Simulation summary

* YRh2Sn(100) surface in I4/mmm, 4.5 Å thick: r2SCAN+SOC work function 3.5 eV
* Nb2C(11-20) surface in P-3m1, 7.8 Å thick: optB88-vdW work function 3.2 eV
* Fe3Ir8 in C2/m, (100) surface, 4.1 Å film: DFT-PBEsol work function 5.3 eV
* V4NiGa(100) surface in Cmmm, 7.8 Å thick: r2SCAN+SOC work function 4.5 eV
* FePt4(110) surface in I4/m, 8.7 Å thick: DFT-PBEsol work function 5.3 eV
* IrIn3(001) surface in Cmcm, 8.7 Å thick: r2SCAN+D3(BJ)-ATM work function 4.0 eV
* RhNiCuGa(110) surface in F-43m, 4.1 Å thick: EV93 work function 4.2 eV
* Heusler MgNi2In in Fm-3m, (110) surface, 8.6 Å film: DFT-r2SCAN work function 4.3 eV
* HfTi3Bi2P2 in P3m1, (11-20) surface, 3.7 Å film: BEEF-vdW work function 4.7 eV
* Ti4MoBi(110) surface in C2/m, 12.9 Å thick: DFT-PBEsol work function 3.9 eV
* Ca2LaIr(100) surface in Pnma, 3.8 Å thick: mBEEF work function 2.7 eV
* ordered FeGa0.2Al0.8(110) surface in P4/mmm, 8.1 Å thick: HISS (remark: doubtful) work function 4.6 eV
* Ta2Mo3S5Se5 in Cm, atomically thin sheet, 2-layer: DFT-r2SCAN (remark: doubtful) work function 5.7 eV
* ordered Sn0.25Ge0.75(010) surface in Imm2, 20.5 Å layer with hydrogen surface passivation: DFT (LDA) work function 4.3 eV
* PdNiAu6(100) surface in I4/mmm, 8.1 Å thick: DFT-PBEsol work function 5.3 eV
* TiNbMoZn in P4mm, (110) surface, 9.2 Å film: DFT (LDA) work function 4.3 eV
* YRh2PdGa4(11-20) surface in R-3m, 8.4 Å thick: DFT-r2SCAN work function 4.4 eV
* V4Pt in R-3m, (10-11) surface, 10.5 Å film: DFT-r2SCAN work function 3.5 eV
* WAl, slab cut parallel to the (001) plane, slab thickness ca. 12 Å, Miller indices {100} in the underlying cubic lattice, Pt substitution at the outermost Al positions: DFT-HSE06 work function 5.2 eV
* LaPt2SnP(110) surface in P4/nmm, 6.7 Å thick: HISS work function 4.1 eV
* Au2SiTe4(101) surface in I-42m, 15.6 Å thick: HISS work function 5.4 eV
* CrAs2(100) surface in C2/m, 11.5 Å thick: DFT-PBEsol (remark: doubtful) work function 4.6 eV
* ordered CoIn0.2Al0.8(110) surface in P4/mmm, 6.0 Å thick: DFT-r2SCAN work function 4.8 eV
* SnGeBi4Te8, Pb substituting for Bi (site 2 of 2) in a sheet, 1 in 8: DFT-PBEsol (remark: doubtful) work function 5.2 eV